Calculated properties

compound, space group, case, method, remark, orientationally averaged effective hole mass (harmonic average) [m₀]
Cd4SeS2Te, No. 6, -, DFT (PBE), doubtful, 0.500
BiNbC2, R3m, "sheet, 1 layer", PBE+D3(BJ), -, 0.685
BiSc3S2Se2Te2, -, 2D slab, DFT (PBEsol), doubtful, 0.254
SnSiGe2O8, No. 3, -, PBE+D3, doubtful, 2.097